Computed values

Task: estimate the HSE06 result for Mo<sub>4</sub>Al<sub>3</sub> [I4/mmm, No. 139].
Answer: density of electronic states g(E) within roughly 0.2 eV on either side of the Fermi level 0.467 states/eV per atom

Task: estimate the PBEsol result for half-Heusler ZrRhBi (+1% biaxial strain in the (001) plane) (remark: without LO-TO splitting).
Answer: maximum zone-center phonon frequency (no LO-TO splitting) 193 1/cm

Task: estimate the HISS result for W<sub>2</sub>CuPd<sub>3</sub> [Pmm2, No. 25].
Answer: average volume per atom 14.2 Å^3/atom

Task: estimate the PET-OMat-S (machine-learned potential) result for ordered Zr<sub>0.5</sub>Ti<sub>1.5</sub>Pd [Amm2, No. 38].
Answer: bulk modulus K 127 GPa

Q: What does PET-OMat-S (machine-learned potential) give for Mo3Pt2Cu3 [P-4m2]?
A: The isotropic shear modulus μ (Hill approximation) is 67.78 GPa, the polycrystalline Young's modulus (Hill) is 183.2 GPa, the stiffness matrix element C11 is 246.4 GPa, the stiffness matrix element C12 is 177.7 GPa, the stiffness matrix element C13 is 184.8 GPa and the stiffness matrix element C33 is 264.6 GPa.

Task: estimate the GAM result for Na2Tl3Br5 [C2/m].
Answer: E<sub>form</sub> -1.24 eV/atom

Task: estimate the MS-B86bl result for Ba<sub>2</sub>CoGa [R3m, No. 160] (+1% uniaxial strain along [11-20]) (remark: doubtful).
Answer: Fermi velocity averaged over the Fermi surface 1.949 10⁵ m/s

Q: What does vdW-DF give for MgAg<sub>2</sub>SnS<sub>4</sub> [I-42m, No. 121]?
A: The reciprocal of the direction-averaged inverse hole effective mass is 0.431 m0.